crystal	symmetry	functional	mean atomic volume [Å³ per atom]
W<sub>7</sub>Fe<sub>6</sub>B<sub>8</sub>	P2/m	PBE	10.3
HfSi<sub>3</sub>C<sub>2</sub>Ge<sub>2</sub>	P3m1	LDA	14.6